Computed values

Compound & Space group & Functional & Formation energy from the elements [eV/atom] & observed \\
\hline
RbSm2CuSe4 & Cmcm & r²SCAN & -1.8 & - \\
LuSe2S & Cmcm & r²SCAN & -1.4 & - \\
NbTiB₄ & No. 191 & r²SCAN & -1.0 & - \\
ScAuRb₂I₆ & No. 225 & r2SCAN+rVV10 & -1.2 & - \\
BaNaOI & No. 129 & rev-vdW-DF2 & -1.8 & - \\
BaCsH₃ & No. 127 & r2SCAN+rVV10 & -0.4 & - \\
BeNi₂Ge₂ & No. 164 & r²SCAN & -0.2 & - \\
Tl₂I₃Br & No. 107 & r²SCAN & -0.6 & - \\
NaCl-type yttrium bismuthide & - & r²SCAN & -1.1 & formation enthalpy = -44 kcal/mol (NaCl type) \\
Nd2ThN3 & I4/mmm & PBEsol & -1.6 & - \\
BaGe₃Se₆ & No. 1 & r2SCAN+rVV10 & -0.7 & - \\
RbTe₄ & No. 14 & r2SCAN+rVV10 & -0.4 & - \\
InBi₂Se₄I & No. 160 & r2SCAN+rVV10 & -0.5 & - \\
AlAgI₄ & No. 88 & r2SCAN+rVV10 & -0.6 & - \\
tungsten aluminum boride MAB phase & - & PBEsol & -0.3 & - \\
α-ZrNCl & Pmmn & HSE06+D3 & -2.0 & - \\
HfInF₇ & No. 38 & r²SCAN & -3.5 & - \\
double perovskite MgPb₂TeO₆ & No. 225 & HSE06 & -1.4 & - \\
Ti₂NdLiO₆ & No. 26 & r²SCAN & -3.3 & - \\
ZrSeS₂ & No. 11 & HSE06+D3 & -1.4 & - \\
MoBe4C3 & P63/mmc & r²SCAN & -0.3 & - \\
BiMgRaSb & No. 129 & r2SCAN+rVV10 & -0.8 & - \\
ZnRuLu₂ & No. 123 & r²SCAN & -0.5 & - \\
ZnNaP & No. 194 & rev-vdW-DF2 & -0.4 & - \\
VAlB4 & Pmmm & r²SCAN & -0.4 & - \\
KAcO2 & R-3m & r2SCAN+rVV10 & -2.8 & - \\
PtNaSb & No. 186 & r2SCAN+rVV10 & -0.5 & - \\
InAg₂S₂I & No. 36 & r2SCAN+rVV10 & -0.4 & - \\
RuTiLiGe & No. 216 & PBEsol & -0.5 & - \\
Cu₄PdNb & No. 216 & PBE & -0.1 & - \\
CaCs₂SiO₄ & No. 11 & r²SCAN & -2.7 & - \\
Li₂GeSi & No. 123 & PBE & -0.2 & - \\